{"formula": "La₃Ni₂Au₄", "sg": "C2/m", "xc": "r2SCAN", "unscreened Drude ħω_p [eV]": 3.74, "minimum principal-axis bare plasma energy ħω_p,min [eV]": 3.46, "lowest plasmon energy [eV]": 11.10, "plasmonic figure of merit −ε′/ε″ at 633 nm": 0.17, "solar absorptivity of the opaque material [%]": 42, "light transmittance τv of a 10 nm layer [%]": 29}
{"formula": "Ti₄TaGe₃", "sg": "I4/mcm", "xc": "r2SCAN", "unscreened Drude ħω_p [eV]": 2.59, "minimum principal-axis bare plasma energy ħω_p,min [eV]": 1.83, "lowest plasmon energy [eV]": 19.05, "solar absorptivity of the opaque material [%]": 47, "light transmittance τv of a 10 nm layer [%]": 25, "hyperbolic bandwidth [eV]": 0.00}
{"formula": "Sc₂Rh₂Ga", "sg": "Immm", "xc": "r2SCAN", "unscreened Drude ħω_p [eV]": 4.07, "minimum principal-axis bare plasma energy ħω_p,min [eV]": 2.95, "lowest plasmon energy [eV]": 12.18, "solar absorptivity of the opaque material [%]": 45, "light transmittance τv of a 10 nm layer [%]": 30, "hyperbolic bandwidth [eV]": 0.00}
{"formula": "CaAu4Zn", "sg": "Cmcm", "xc": "r2SCAN", "unscreened Drude ħω_p [eV]": 5.73, "minimum principal-axis bare plasma energy ħω_p,min [eV]": 5.37, "plasmonic figure of merit −ε′/ε″ at 633 nm": 1.5, "solar absorptivity of the opaque material [%]": 24, "light transmittance τv of a 10 nm layer [%]": 35, "hyperbolic bandwidth [eV]": 0.00}
{"formula": "YNiCu₂Ga", "sg": "Imm2", "xc": "r2SCAN", "unscreened Drude ħω_p [eV]": 5.53, "minimum principal-axis bare plasma energy ħω_p,min [eV]": 3.86, "lowest plasmon energy [eV]": 13.49, "plasmonic figure of merit −ε′/ε″ at 633 nm": 0.67, "solar absorptivity of the opaque material [%]": 30, "light transmittance τv of a 10 nm layer [%]": 29}
{"formula": "UNi₂Ru", "sg": "P4/mmm", "xc": "r2SCAN", "unscreened Drude ħω_p [eV]": 2.17, "lowest plasmon energy [eV]": 12.24, "solar absorptivity of the opaque material [%]": 42, "light transmittance τv of a 10 nm layer [%]": 15, "hyperbolic bandwidth [eV]": 0.00, "mean imaginary part of the interband dielectric function from 800 to 2500 nm": 36}
{"formula": "La2TiRh3Ge4", "sg": "P-4m2", "xc": "r2SCAN", "unscreened Drude ħω_p [eV]": 3.62, "minimum principal-axis bare plasma energy ħω_p,min [eV]": 2.07, "lowest plasmon energy [eV]": 15.41, "plasmonic figure of merit −ε′/ε″ at 633 nm": 0.18, "solar absorptivity of the opaque material [%]": 44, "light transmittance τv of a 10 nm layer [%]": 32}
{"formula": "Ca₂Ni₃IrSb₄", "sg": "P4̄m2", "xc": "r2SCAN", "unscreened Drude ħω_p [eV]": 3.87, "minimum principal-axis bare plasma energy ħω_p,min [eV]": 2.99, "lowest plasmon energy [eV]": 15.73, "plasmonic figure of merit −ε′/ε″ at 633 nm": 0.22, "solar absorptivity of the opaque material [%]": 44, "light transmittance τv of a 10 nm layer [%]": 41}
{"formula": "cubic perovskite strontium ferrate(IV)", "sg": "Pm3̄m", "xc": "r2SCAN+U", "unscreened Drude ħω_p [eV]": 3.44, "lowest plasmon energy [eV]": 4.37, "width of the transparent window on the high-energy side of the plasmon [eV]": 0.00, "solar absorptivity of the opaque material [%]": 64, "light transmittance τv of a 10 nm layer [%]": 59, "mean imaginary part of the interband dielectric function from 800 to 2500 nm": 5.4}
{"formula": "TiNi₂Si₃", "sg": "I4/mmm", "xc": "r2SCAN", "unscreened Drude ħω_p [eV]": 3.29, "minimum principal-axis bare plasma energy ħω_p,min [eV]": 2.09, "lowest plasmon energy [eV]": 19.34, "solar absorptivity of the opaque material [%]": 45, "light transmittance τv of a 10 nm layer [%]": 20, "hyperbolic bandwidth [eV]": 0.00}
{"formula": "Ba2Zn4Ga3Sn", "sg": "P-4m2", "xc": "r2SCAN", "unscreened Drude ħω_p [eV]": 4.95, "minimum principal-axis bare plasma energy ħω_p,min [eV]": 3.70, "lowest plasmon energy [eV]": 11.35, "plasmonic figure of merit −ε′/ε″ at 633 nm": 0.02, "solar absorptivity of the opaque material [%]": 39, "light transmittance τv of a 10 nm layer [%]": 24}
{"formula": "V₂AuGa", "sg": "P4/mmm", "xc": "r2SCAN", "unscreened Drude ħω_p [eV]": 4.13, "minimum principal-axis bare plasma energy ħω_p,min [eV]": 3.07, "lowest plasmon energy [eV]": 14.38, "solar absorptivity of the opaque material [%]": 48, "light transmittance τv of a 10 nm layer [%]": 21, "hyperbolic bandwidth [eV]": 0.00}